Ti(C$_{2}$H$_{5}$)F$_{3}$(a) → TiF$_{3}$(a) + C$_{2}$H$_{5}$(a) at the Al-terminated Al$_{3}$Ti(110) surface was studied in optB88-vdW//rev-vdW-DF2 (remark: the same calculation in rev-vdW-DF2 missed its lab check), where its activation barrier from the adsorbed reactant equals 0.99 eV.
Within optB88-vdW//r2SCAN+rVV10, the reaction Mo(CO)5* + H2 → Mo(CO)5(H2) (which leaves the surface) on Cu2O(100) with 5.6 bridging OH per nm² (a model of copper's native oxide), carrying the product of Mo(CO)6 → Mo(CO)5* + CO (1.43 nm² cell) (remark: not checked against measurements) is found to have an activation barrier (from the adsorbed state) of 0.76 eV, a transition-state energy (relative to the separated reactants) of 0.66 eV and a reaction energy (from the separated reactants to the adsorbed products) of 0.32 eV.
Within HSE06 on r2SCAN geometries, the coherent twin boundary on (111) in CdTe (F-43m) (a rotation twin, under 3% tensile strain along the plane's normal, counting the work against that constant stress) is found to have a step in an electron's potential energy across the fault (going towards the cation face) of 0.007 eV.
Within B2GP-PLYP-D3(BJ)//ωB97X-D3(BJ), gaseous Al(allyl)Me2 (name: (allyl)dimethylaluminium) (remark: not checked against measurements; the ion is at best metastable) is found to have an adiabatic electron affinity of -0.10 eV and an anion vertical detachment energy of 0.86 eV.
Within transition-state theory on r2SCAN+rVV10, the reaction [C6H17N2Si]* + RuCp2 → C5H5* + [C6H17N2Si]Ru(C5H5)* (RuCp2 = bis(cyclopentadienyl)ruthenium) at a full inhibitor layer of bis(dimethylamino)dimethylsilane (bound by SiMe2(NMe2)2 → SiC6H17N2* + ½ H2; 1.9 per nm²) on Ru (0001), bare (1.57 nm² slab cell, gas phase at 10 Pa) (remark: not checked against measurements; an unconfirmed saddle; the product can fall back, so it assumes a further step that takes 1 s; with estimated vibrations) is found to have a log10 of the net rate per site in s⁻¹, ignoring competing reactions (150 °C) of -20.6, a log10 of the net rate per site in s⁻¹, ignoring competing reactions (250 °C) of -19.3 and a log10 of the net rate per site in s⁻¹, ignoring competing reactions (350 °C) of -18.3.
An H atom (of a hydroxyl; nearest O at 0.975 and 2.18 Å; its O has Zn at 1.99 Å (which has 4 O), In at 2.28 Å (6 O), In at 2.38 Å (4 O)) at interstitial H (charge -1; as a hydroxyl; nearest metals Zn at 2.4 Å, In at 2.6 Å, In at 2.8 Å, In at 2.9 Å and In at 3.1 Å) in a-In–Ga–Zn–O with cation ratio In:Ga:Zn = 5:1:6 was studied in HSE06 on r2SCAN geometries (remark: such values missed their lab check, which had only other elements; a learned potential made the glass; metals trap two of the electrons, and in HSE06 such forms are almost never as stable as charge +1; includes a lasting rearrangement of the glass), where its quadrupole coupling C_Q of ²H equals 0.272 MHz and its field-gradient asymmetry η equals 0.06.
The etch step (*O)3Ge(OH) + HCl(g) → (*O)3GeCl + H2O(g) (HCl replacing OH; Ge in place of the reacting Si atom) on SiO$_{2}$(101) surface in the α-cristobalite phase with a silanol number of 4.9 OH/nm² (single silanols) (periodic slab with a lateral area of 1.63 nm²) was studied in transition-state theory on HSE06-D3(BJ)//r2SCAN+rVV10 (remark: r2SCAN+rVV10 missed its lab check on barriers), where its log10 of the rate of crossing the barrier in s⁻¹ (from the gas at 1 Torr, per free site, 25 °C) equals -2.2, its log10 of the rate of crossing the barrier in s⁻¹ (from the gas at 1 Torr, per free site, 250 °C) equals -0.4, its log10 of the rate of crossing the barrier in s⁻¹ (from the gas at 1 Torr, per free site, 600 °C) equals 0.6, its log10 of the rate constant of crossing the barrier in s⁻¹ (from the adsorbed state, 25 °C) equals 1.6, its log10 of the rate constant of crossing the barrier in s⁻¹ (from the adsorbed state, 250 °C) equals 6.1 and its log10 of the rate constant of crossing the barrier in s⁻¹ (from the adsorbed state, 600 °C) equals 8.5.
Within r2SCAN + transition-state theory with a kT/h prefactor, a Si dangling bond (backed by three Si, a centre of the Pb family) near the interface of SiO$_{2}$/Si(001) (model 2) (1.2 Å into the Si from interface 2, total charge 0, reaction: Si-H + HF → Si-F + H2) (remark: one path at one site in one model; not checked against measurements) is found to have a log10 of the zero-point-corrected forward rate per second (at 125 °C) of -5.5 and a log10 of the zero-point-corrected forward rate per second (at 400 °C) of 2.2.
Within r2SCAN ΔSCF on r2SCAN+rVV10 geometries, an O atom (bonded to Mo, and to Ge of the surface) of intact adsorbed MoO2Cl2 on Ge(100)-p(2×2) (clean, buckled dimers) (at a coverage of 0.78/nm²) (remark: not checked against measurements; less sure, as electrons probably drifted into a level that the hole pulls down) is found to have a core-level O 1s binding-energy shift (relative to O bonded to Mo in gaseous MoO2Cl2) of -2.80 eV and a final-state (screening) part of the O 1s shift (relative to O bonded to Mo in gaseous MoO2Cl2) of -2.60 eV.
the formation of 2 carbon adatoms from surface-bound C2 on the Si-terminated (111) facet of CoSi$_{2}$ was studied in harmonic transition-state theory on RPBE//rev-vdW-DF2 (remark: the saddle has no imaginary mode on a rigid slab; the barrier may be too low, as DFT didn't follow the whole path), where its log10 of the forward rate constant in s⁻¹ (200 °C) equals -10.8, its log10 of the forward rate constant in s⁻¹ (300 °C) equals -6.7 and its log10 of the forward rate constant in s⁻¹ (400 °C) equals -3.8.
Within PBEsol ΔSCF on r2SCAN+rVV10 geometries, a C atom (bonded to 2 H and 2 C; one of 2 alike) of intact adsorbed BuNH2 on amorphous HfO2 with 6.7 OH per nm² (coverage 0.84 per nm²) (remark: its lab check passed, but had no case like this; one small patch, and a learned potential made the glass) is found to have a core-level C 1s binding energy (from the vacuum level of the adsorbate-free surface, calibrated to one measured line) of 289.63 eV.
Within B2GP-PLYP-D3(BJ)//ωB97X-D3(BJ), the gas-phase dissociative electron attachment e⁻ + In(allyl) → In⁻ + allyl (remark: not checked against measurements; a structure keeps a stray imaginary mode; an atom's spin-orbit lowering may be too small) is found to have a thermochemical threshold energy at 0 K of 1.75 eV.
Within rev-vdW-DF2//r2SCAN+rVV10, the reaction Ru(tmm)(CO)3 → Ru(tmm)(CO)2* + CO* (Ru(tmm)(CO)3 = tricarbonyl(trimethylenemethane)ruthenium) at a full inhibitor layer of pyridine (bound by pyridine → C5H4N* + ½ H2; 4.7 per nm²), less one molecule per cell, on Cu (111), bare (lateral cell area: 1.48 nm²) (remark: not checked against measurements; the inhibitors move aside, over an unknown barrier) is found to have a reaction energy (from the separated reactants to the adsorbed products) of 1.34 eV.
Within CCSD(T)//PBE0-D3(BJ), the gas-phase reaction NH2F → NHF + H (remark: not checked against measurements) is found to have a bond dissociation enthalpy at 298 K of 377.2 kJ/mol.
Within ωB97M-V/C-PCM//B3LYP-D4, the aqueous cleavage of the Si-O bond of SiF3-OPO(OH)2 (a cluster model of phosphosilicate glass) by HF with H3O⁺ (reactants plus 3 explicit H2O, preformed etchant complex conc. 1 M, associative mechanism) (remark: this method missed its lab check) is found to have a Gibbs energy of the reactant complex relative to the separated reactants (25 °C) of 9.1 kJ/mol, a Gibbs energy of the first transition state relative to the separated reactants (Si-F forms and H transfer, 25 °C) of 29.5 kJ/mol, a Gibbs energy of the first intermediate relative to the separated reactants (adduct, 25 °C) of -8.3 kJ/mol, a Gibbs energy of the second transition state relative to the separated reactants (Si-O forms, 25 °C) of -8.9 kJ/mol, a Gibbs energy of the second intermediate relative to the separated reactants (adduct, 25 °C) of -22.4 kJ/mol and a Gibbs energy of the third transition state relative to the separated reactants (Si-O breaks, 25 °C) of 2.5 kJ/mol.
Within optB88-vdW//rev-vdW-DF2, the reaction CHCHCC* → CCHCC* + H* on Al/Co-terminated CoAl(110) (remark: not checked against measurements) is found to have a reaction energy (each species adsorbed separately) of -0.07 eV.
Within ωB97M-V//ωB97X-D3(BJ), the gas-phase dissociation InH2(NMe3)⁻ → InH(NMe3) + H⁻ (remark: not checked against measurements) is found to have a dissociation energy at 0 K of 1.83 eV.
Within scalar-relativistic MP2, an isolated neutral Tc–Te atom pair (lowest-energy state found, with respect to the isolated atoms) (remark: not checked against measurements) is found to have an interaction energy (0.8 Å apart) of 629.2 eV, an interaction energy (0.9 Å apart) of 396.7 eV, an interaction energy (1 Å apart) of 258.0 eV, an interaction energy (1.1 Å apart) of 169.9 eV, an interaction energy (1.2 Å apart) of 111.8 eV and an interaction energy (1.3 Å apart) of 72.89 eV.
A Cl atom (in Cl3Hf; bonded to Hf; Cl-Hf 2.32 Å) of the adsorbed product of the step HfCl4 → HfCl3* + Cl* on clean bixbyite In$_{2}$O$_{3}$(111) surface (at a coverage of 0.56/nm²) was studied in HSE06 ΔSCF on r2SCAN+rVV10 geometries (remark: not checked against measurements; the product may have lower forms), where its core-level Cl 2p3/2 binding-energy shift (relative to Cl bonded to Hf in gaseous HfCl4) equals -2.48 eV.
Within LAK + Boltzmann transport with a constant mean free path, Cr3Si-type Nb$_{3}$Al (r²SCAN geometry) (remark: the same calculation in r2SCAN missed its lab check; the lattice has imaginary phonons at 295 K in one or more functionals) is found to have an ordinary weak-field Hall coefficient at 295 K (negative if electron-like) of -1.28 ×10⁻¹⁰ m³/C.
the Rh2Si-terminated MnP-type RhSi(101) / 7.7 O atoms per nm² / Rh2Si-terminated MnP-type RhSi(101) junction (stack order from bottom to top, close-packed directions parallel, twin-related electrodes) was studied in RPBE (remark: the same calculation in r2SCAN missed its lab check; an idealized interface; the parted faces rebuild; a lower structure may exist), where its work of separation (at the weakest cut) equals 1.58 J/m².
H at an interstitial site in wurtzite GaN (net charge +1 per defect, number density 1 x 10^20/cm^3, scattering by free charge carriers excluded) was studied in HSE06 (partly with r2SCAN force constants) + T-matrix and Boltzmann transport (remark: the same calculation in r2SCAN missed its lab check on dopants that give free carriers; the defect's scattering is probably a little low; rough, as an atom is too loosely held to be harmonic), where its mean phonon-defect scattering rate (1 THz) equals 0.65 ns⁻¹, its mean phonon-defect scattering rate (1.5 THz) equals 5.0 ns⁻¹, its mean phonon-defect scattering rate (2 THz) equals 33 ns⁻¹, its mean phonon-defect scattering rate (3 THz) equals 170 ns⁻¹, its mean phonon-defect scattering rate (4 THz) equals 72 ns⁻¹ and its mean phonon-defect scattering rate (6 THz) equals 58 ns⁻¹.
Within scalar-relativistic MP2, an isolated neutral Be–Os atom pair (lowest-energy state found, with respect to the isolated atoms) (remark: not checked against measurements; lacks spin-orbit coupling, which matters here; less sure, as one determinant describes the pair poorly) is found to have an interaction energy (1.8 Å apart) of -1.721 eV.
the gas-phase dissociation PhCHO⁻ → C7H5O (SMILES O=[C]c1ccccc1) + H⁻ (parent molecule: benzaldehyde) was studied in ωB97M-V//ωB97X-D3(BJ) (remark: not checked against measurements), where its dissociation energy at 0 K equals 3.44 eV.